compound & space group & case & theory & remark & result \\
\hline
ZrB$_{2}$ & P6/mmm, no. 191 & magnesium diffusing by the vacancy mechanism, Zr-site species + V_Zr pair, chemical-potential range cut off by elemental precipitation or spontaneous vacancies, stability against other compounds not imposed & PBEsol on r2SCAN geometries & the same calculation in r2SCAN missed its lab check; may not be converged with the cell's size; diffusion in real samples may be far faster & activation energy for diffusion including vacancy formation in the zirconium-rich limit 11.38 eV; activation energy for diffusion including vacancy formation in the boron-rich limit 8.14 eV \\
Ru & P6$_{3}$/mmc, no. 194 & interstitial N paired with Si substituting for Ru, 96-site cell, d$_{pair}$ = 4.50 Å, 1 host neighbor in common, CN(N–Ru) = 6 & r2SCAN meta-GGA & - & relaxation volume difference ΔΩ$_{rel}$ (pair minus sum of isolated defects) -0.3 Å3; maximum host-atom displacement 0.15 Å; partial charge on silicon from Bader analysis 0.36 e; shortest Si-Ru interatomic distance 2.57 Å; displacement of Si from the ideal lattice site 0.07 Å; partial charge on nitrogen from Bader analysis -1.08 e \\
beta-Ga$_{2}$O$_{3}$ & C2/m, no. 12 & Cl$_{\mathrm{O}}$–Fe$_{\mathrm{Ga}}$, charge +1, spin 5/2, on the O site with 3 Ga at a mean 1.91 Å and the Ga site with 6 O at a mean 2.00 Å, about C1 symmetry, nucleus: O with 3 Ga at 1.88 to 2.09 Å and 1 Fe at 2.06 Å, 2.06 Å from the atom with the most spin & HSE06 hybrid DFT & - & a$_{iso}$(¹⁷O) -10.3 MHz; electron–nuclear dipolar coupling constant T for ¹⁷O (A∥ = A$_{iso}$ + 2T) -3.05 MHz; ¹⁷O nuclear quadrupole coupling e²Qq/h -2.72 MHz; nuclear quadrupole coupling asymmetry η 0.40; N↑ − N↓ in the atom's Voronoi cell 0.091 electrons; spin-up minus spin-down s occupation in the atom's PAW sphere 0.006 electrons \\
a shorted capacitor of wurtzite Al0.67Sc0.33N (0001) between Pt(111) electrodes & - & 8 cation planes thick, ordered alloy with zigzag chains of the rarer cation, fcc Pt strained to fit the film, single domain, with 1/3 O added for each outermost cation at its top interface, polarized away from the top interface & TASK on r2SCAN+rVV10 geometries & not checked against measurements; an interface reacted & shift in the top-electrode electron injection barrier, referenced to the stoichiometric interface -0.43 eV \\
single Nb atom on free-standing ML 1T-SnS$_{2}$ with a top-bottom S vacancy pair at the shortest possible separation & - & at the relaxed adatom position & r2SCAN+rVV10 & - & atoms-in-molecules (AIM) charge on Nb 1.30 e; Hirshfeld spin moment of Nb 0.76 Bohr magnetons; total magnetisation 1 Bohr magnetons; nearest-neighbor Nb–S distance 2.30 Å; nearest-neighbor Nb–Sn distance 2.70 Å \\
bilayer of H-WSTe (S-W-Te from the bottom) on H-WSTe (Te-W-S from the bottom) in AbA AcA stacking & - & stacking written from the bottom layer up, anion sites capitalized & rev-vdW-DF2 & not checked against measurements; sensitive to the choice of valence shells & total energy minus that of the AbA BaB stacking sequence 73.23 meV per unit cell; perpendicular distance between facing atomic planes of neighbouring layers 3.576 Å \\
Ge-H bond cleavage in GeH$_{2}$(SiH$_{3}$)-H (SiGe cluster model) by aqueous NH$_{2}$O⁻ & - & microsolvated by 3 extra waters, 1 mol/L etchant, associative route & LC-ωPBE-D3(BJ)/SMD//B3LYP-D4 & this method missed its lab check; ωB97M-V's barriers for Ge and SiGe are far above those from measured etch rates & Gibbs free energy barrier at 25 °C (largest rise from the reactants or any preceding minimum) 127.3 kJ mol⁻¹; log10 of the pseudo-first-order Eyring rate constant per bond in s⁻¹ at 25 °C and 1 mol/L etchant -9.5 \\
Mo(211) surface carrying 4.1 adsorbed nitrogen atoms per nm², with no termination before adsorption & - & 0.97 nm² supercell & r2SCAN+rVV10 & a rebuilt layer, which a real surface needn't reach; r2SCAN+rVV10's magnetism here may be an artefact; this method missed its lab check on level shifts & work function (WF) 4.37 eV; work function change relative to the unmodified surface 0.17 eV \\
gaseous C2H & - & name: ethynyl radical & binary-encounter-Bethe (BEB) theory on G0W0 levels//ωB97X-D3(BJ) & not checked against measurements & electron-impact total ionization cross section (TICS) at 12 eV 0.0312 Å²; electron-impact total ionization cross section (TICS) at 15 eV 0.568 Å²; electron-impact total ionization cross section (TICS) at 20 eV 1.48 Å²; electron-impact total ionization cross section (TICS) at 30 eV 2.82 Å²; electron-impact total ionization cross section (TICS) at 50 eV 3.90 Å²; electron-impact total ionization cross section (TICS) at 70 eV 4.12 Å² \\
aqueous cleavage of the Si-O bond of Si(OH)-O at a corner of the cube Si8O12, whose other corners bear H (a cluster model of SiO2) by HF & - & microsolvated by 3 extra waters, 1 mol/L etchant, associative route & LC-ωPBE-D3(BJ)/SMD//B3LYP-D4 & this method missed its lab check & Gibbs free energy barrier at 25 °C (largest rise from the reactants or any preceding minimum) 62.9 kJ mol⁻¹; log10 of the pseudo-first-order Eyring rate constant per bond in s⁻¹ at 25 °C and 1 mol/L etchant 1.8 \\
amorphous SiOCN with 11% H (modelled as Si40O40N18C10H14) & - & reaction Si-N + CH3OH → Si-OCH3 + H-N of one molecule with one Si-N bond, at one 1.78 Å bond picked as typical, with the attacked Si bonded to 1 O, 2 N and 1 C, and the leaving N to 3 Si at angles of 109° and 126° to the bond & PBE0-D3(BJ) on r2SCAN+rVV10 geometries & the same calculation in r2SCAN+rVV10 missed its lab check on reaction energies; the glass is a bond-switching model; the attacked bond doesn't fully break & energy of the product minus that of the free molecule plus the empty glass 1.53 eV \\
aqueous oxidation of the Si-Si bond of SiH(OH)-SiH2 in the ring SiH(OH)(SiH2)5 (a cluster model of amorphous silicon) by HO2⁻ & - & multistep oxidation in 1 M etchant with 3 extra explicit solvent waters & r2SCAN-D4/SMD//B3LYP-D4 & this method missed its lab check & free energy of the pre-reaction complex with respect to the isolated reactants at 25 °C -19.4 kJ mol⁻¹; Gibbs energy of activation Δ‡G for TS1 measured from the isolated reactants (formation of the Si-O bond, 25 °C) 18.8 kJ mol⁻¹; G$_{rel}$ of the intermediate (adduct, 25 °C, separated reactants as reference) -5.5 kJ mol⁻¹; G(TS2) − G(separated reactants) for Si–O bond making, Si–Si and O–O bond breaking and H transfer at 25 °C -19.2 kJ mol⁻¹; ΔG of the product complex vs. separated reactants (25 °C) -520.1 kJ mol⁻¹ \\
aniline adsorbed on fluorinated bixbyite Y2O3(111), with 9.3 F per nm² & - & molecular adsorption, coverage 0.52 nm⁻² & HSE06-D3//r2SCAN+rVV10 & not checked against measurements; one of several forms of this termination & energy of adsorption, negative when adsorption is favorable -1.23 eV \\
hydroxylated monoclinic HfO2(-111), with 2.3 terminal OH and 2.3 bridging OH per nm² & - & C atom (in C7H12NOZr; bonded to 3 H and N; one of 2 alike) of the adsorbed product of the step O-Zr(C5H5)(NMe2)2* + H2O → O-Zr(C5H5)(NMe2)(OH)* + HNMe2 (earlier: ZrCp(NMe2)3 binds at O-H and loses NMe2 as HNMe2), coverage 0.76 per nm² & r2SCAN on r2SCAN+rVV10 geometries & the product may have lower forms & Bader atomic charge q(C) in the electronic ground state 0.35 e; Bader charge on core-ionised C, counting the hole's positive charge -0.78 e; adsorbate Bader electron gain in the core-hole state (overstates charge transfer) 0.15 \\
a-InGaZnO (In:Ga:Zn = 1:4:1) & - & Ga atom (bonded to 4 O; 3.47 Å from the defect) at an O vacancy (charge 0; the missing O was bonded to 3 Ga; nearest metals Ga at 1.4 Å, Ga at 1.7 Å, Ga at 2.4 Å, Ga at 3.5 Å and In at 3.6 Å) & LAK on r2SCAN geometries & such values missed their lab check; a learned potential made the glass & ⁷¹Ga quadrupole coupling constant (C_Q) -11.6 MHz \\
bare Cu2O(111) & - & intact adsorbed SiMe3(NMe2), coverage 0.81 per nm² & r2SCAN on r2SCAN+rVV10 geometries & another termination may be more stable; the surface is metastable, as it has a lower form & adsorbate-induced vacuum level shift relative to the adsorbate-free surface -1.19 eV \\
interstitial O near the interface of monoclinic HfO2(001) on amorphous SiO2 & - & 6.3 Å into the monoclinic HfO2 from interface 1, bonded to 3 Hf + 1 O at charge +2, bonded to 3 Hf at charge -2 & TASK & one site in one model; the defect moves or rebonds away from this site; its depth differs with its charge; the same calculation in HSE06 missed its lab check & U_eff = E(q+1) + E(q−1) − 2E(q) at q = -1 -0.53 eV \\
α-quartz SiO$_{2}$ & P3$_{2}$21, no. 154 & Ge$_{\mathrm{Si}}$–K$_{\mathrm{i}}$, charge 0, spin 1/2, about C1 symmetry, nucleus: Si with 4 O at 1.60 to 1.65 Å, 3.3 Å from the atom with the most spin & PBEsol on HSE06 geometries & this charge is never the stable one; the isotropic part lacks core polarization & A$_{iso}$(²⁹Si) -8.09 MHz; ²⁹Si dipolar hyperfine coupling T (A∥ = a$_{iso}$ + 2T) -0.79 MHz \\
atomic H adsorbed on Al/Ni-terminated NiAl(110) precovered with 3.2 PF3 per nm² & - & 0.94 nm² cell & rev-vdW-DF2 & - & closest H(ads)–Ni(surf) contact 1.69 Å; closest H(ads)–Al(surf) contact 2.00 Å \\
gaseous ZnMe(vinyl) & - & name: methyl(vinyl)zinc & G0W0@ωB97X-D3(BJ)//ωB97X-D3(BJ) & not checked against measurements & binding energy of occupied level 8 counted down from the HOMO, degenerate levels counted once 16.8 eV; binding energy of occupied level 9 counted down from the HOMO, degenerate levels counted once 18.7 eV; binding energy of occupied level 10 counted down from the HOMO, degenerate levels counted once 21.8 eV; binding energy of occupied level 11 counted down from the HOMO, degenerate levels counted once 23.8 eV \\
ordered Mg$_{0.5}$Zn$_{0.5}$O & Pmc2$_{1}$, no. 26 & Cr$_{\mathrm{Zn}}$, alloy with an ordered atomic arrangement & DD-RSH-CAM & this method missed its lab check & highest stable defect charge state 2 e; lowest stable charge state q 0.00 e \\
amorphous In-Ga-Zn oxide (In:Ga:Zn = 1:3:6) & - & O atom (bonded to 1 In, 1 Ga and 1 Zn; 2.91 Å from the defect) at interstitial H (charge -1; as H on metal; nearest metals Ga at 1.6 Å, Ga at 2.0 Å, Ga at 2.9 Å, In at 3.0 Å and Zn at 3.3 Å) & r2SCAN meta-GGA & not checked against measurements; a learned potential made the glass; usually not the lowest form at this charge; without the cell's charged background, about 0.2 eV higher per unit of positive charge; with the core hole its sign may differ & O 1s XPS binding energy shift (initial-state approximation) referenced to the mean of all O sites in the defect-free film -0.41 eV; initial-state O 1s core-level shift (CLS) from the same atom's binding energy in the pristine structure -0.07 eV \\
unmodified AlN (10$\bar{1}$0) surface & - & ordered monolayer of the amine C10H6F17N (R-NH2 → RNH2*, R = 1H,1H,2H,2H-perfluorodecyl), packing density 2.16 molecules/nm², 1 per supercell & r2SCAN+rVV10 on rev-vdW-DF2 geometries & not checked against measurements; protons moved, so the layer isn't quite the equation's product & ΔE$_{rxn}$ per molecule (vs uncoated surface + gas, negative if favourable) -3.72 eV \\
ordered In$_{0.25}$Al$_{0.75}$P & P$\bar{4}$3m, no. 215 & La$_{\mathrm{Al}}$, ordered alloy, chemical potentials referenced to the elemental phases & rev-vdW-DF2 with HSE06 band edges & not converged with the cell's size; not checked against measurements & energy of defect formation with the Fermi level at the gap centre 0.59 eV; equilibrium charge state for a mid-gap Fermi level 0.00 e \\
the reaction RhCl(PF3)2* + Si* → Rh(PF3)2* + SiCl* on Rh(100) & - & - & RPBE//rev-vdW-DF2 & this method puts whole depositions too far uphill; a bond is so stretched that an adsorbate may be little more than its pieces; a ligand is bound by another atom than usual & reaction energy at infinite separation of the adsorbed species -0.16 eV \\
aqueous conversion of [Ru(NO3)2(H2O)4] (octahedral, singlet, ligand bound by 2 O) to [Ru(NO3)2(H2O)3] (octahedral, singlet, ligand bound by 3 O) & - & balanced by liquid water; ligand, in any protonation state: nitrate & LC-ωPBE-D3(BJ)/SMD//B3LYP-D4 with no outer waters & not checked against measurements & standard Gibbs energy change at 25 °C 17.8 kJ mol⁻¹ \\
a single B adatom on bare NiSi(010), in the setting Pnma, whose b is the shortest axis & - & - & transition-state theory on r2SCAN+rVV10 & this method missed its lab check on barriers; it lies within the top layers, so is no ordinary adatom; probably depends on the cell's size; the thin slab distorts; the surface is metastable, as it has a lower form; the prefactor is assumed, and may be tenfold off & hopping rate per path in the second easiest direction at 25 °C 5.6e-09 s⁻¹; hopping rate per path in the second easiest direction at 100 °C 0.00011 s⁻¹; hopping rate per path in the second easiest direction at 250 °C 8.1 s⁻¹; hopping rate per path in the second easiest direction at 400 °C 4200 s⁻¹ \\
the gas-phase oxidative addition CuI + CH3OH → CuH(CH3O)I & - & - & r2SCAN-D4//ωB97X-D3(BJ) & the same calculation in ωB97M-V missed its lab check on transition metals' reaction enthalpies; a species has a lower, rearranged form; a species is a high-lying triplet, not what would really form & heat of reaction ΔH at 298 K 114.0 kJ mol⁻¹ \\
a-Ga-Zn-O (cation ratio Ga:Zn = 1:1) & - & Zn atom (neighbours O at 1.97, 2.00 and 2.00 Å; H at 1.57 Å; nearest metal Ga at 2.70 Å; 1.57 Å from the defect) at an O vacancy holding one H (charge -1; as H on metal; the missing O was bonded to 1 Ga and 3 Zn; nearest metals Zn at 1.7 Å, Ga at 1.7 Å, Zn at 1.8 Å, Zn at 2.1 Å and Zn at 3.7 Å) & LAK ΔSCF on r2SCAN geometries & not checked against measurements; a learned potential made the glass; it may ionize in a larger cell; metals trap two of the electrons; without the cell's charged background, about 0.2 eV higher per unit of positive charge & core-electron binding energy shift ΔCEBE of Zn 2p from the Zn mean in the defect-free film -0.18 eV \\
Ge & - & Pd$_{\mathrm{Ge}}$, ground-state configuration in each charge state & r2SCAN meta-GGA & - & defect relaxation volume in charge state +1 at E$_{F}$ = E$_{VBM}$ 0.0 Å3; relaxation volume ΔV$_{rel}$ of the +1 charge state, Fermi energy at the conduction band edge 7.4 Å3; (dE_f/dε_∥)_min over orientations, (001) biaxial strain, tension positive, q = +1, E$_{F}$ = E$_{VBM}$ -33 meV/%; largest (most positive) strain derivative of the formation energy among defect orientations, (001) biaxial tension, charge state +1, Fermi level at the valence band maximum 66 meV/%; dE_f/dε for uniaxial stress ∥ [110] (ε > 0 in tension, q = +1, E$_{F}$ = E$_{VBM}$, min. over orientations) -16 meV/%; max. dE_f/dε over orientations (uniaxial stress ∥ [110], tensile ε > 0, q = +1, E$_{F}$ = E$_{VBM}$) 32 meV/% \\
bare In0.5Ga0.5As(110) & - & O atom (bonded to Ru) of intact adsorbed RuO4, coverage 0.69 per nm² & r2SCAN on r2SCAN+rVV10 geometries & the alloy is an ordered stand-in; a bond of the surface opens; less sure, as electrons probably drifted into a level that the hole pulls down & Bader charge on core-ionised O, counting the hole's positive charge -0.43 e; adsorbate Bader electron gain in the core-hole state (overstates charge transfer) 0.73 \\
second transition state of Si-O bond rupture in the wet etching of SiO$_{2}$ by aqueous HF$_{2}$⁻ (cluster model SiF$_{3}$-OSi(OH)$_{3}$) & - & no further explicit waters, etchant at 1 mol/L, associative path; at this point: Si-F forms and H transfer & ωB97M-V/SMD//B3LYP-D4 & - & Si–O(leaving group) Wiberg bond index 0.44; IAO net charge q(Si) of the central atom 2.03 e; IAO partial charge of the leaving oxygen atom -0.94 e; Si-F Wiberg bond order (forming bond) 0.24 \\